With hybrid DFT (HSE06), we obtain for Ta on W's site beside a vacancy of Se in free-standing monolayer 2H-WSe2 (remark: such sites, shapes and spins missed their lab check) a net spin moment (charge +1) of 0.0 μB, a distance from the Ta atom to its nearest neighbour, Se (charge +1) of 2.53 Å, a Bader charge of the Ta atom (charge +1) of 1.49 e, a net spin moment (charge 0) of 1 μB, a distance from the Ta atom to its nearest neighbour, Se (charge 0) of 2.54 Å and a Bader charge of the Ta atom (charge 0) of 1.50 e.